DFT results

Q: What does GGA-PBEsol give for an As_{O} center in bixbyite In2O3 (q = +1, As displaced from the lattice site after relaxation)?
A: The As–In distance for the 3rd nearest In atom among the neighbors of As and of its initial site is 2.59 angstrom, the As–In bond-stretching force constant (3rd closest In atom among the neighbours of As and of its original site) is 6.7 eV/Å², the As–In distance (4th nearest In among the neighbors of As and of its original site) is 3.23 angstrom and the radial force constant for the 4th shortest As–In contact (counting In atoms neighbouring As or its unrelaxed site) is 0.6 eV/Å².